According to PBE, 24R-SiC (+3% shear strain between [1-100] and [0001]) has an E_strained − E_unstrained of 4.737 meV atom⁻¹ and a tangential stress of 4.803 GPa.

According to PET-OMat-S (machine-learned potential), CoHfSi in F-43m, No. 216 (-2.25% biaxial strain in the (110) plane, other dimensions held) has an E_strained − E_unstrained of 17.41 meV atom⁻¹ and a direction-averaged in-plane stress σip (positive for tension) of -8.003 GPa.